Simulation summary

| crystal | space group | system | theory | remark | axial hyperfine parameter b of ⁹¹Zr (defined by A∥ = a + 2b) [MHz] |
|---|---|---|---|---|---|
| monoclinic ZrO2 | P21/c | Nb on Zr's site next to interstitial H, charge +1, spin 1/2, about C1 symmetry, nucleus: Zr with 7 O at 2.05 to 2.28 Å, 3.43 Å from the atom with the most spin | PBEsol on HSE06 geometries | hardly checked against measurements for such a metal; the isotropic part lacks core polarization | -0.45 |